DFT results

With MS2, we obtain for strontium gold copper silicide (SrAuCuSi₂) (I4̄m2) (-0.8% uniaxial deformation along [001]) a density of states within about 0.2 eV of the Fermi level of 0.307 states/eV per atom.
Calculations on Li₄RbCsAsP (Pmm2) with r2SCAN meta-GGA yield a computed band gap of 1.11 eV.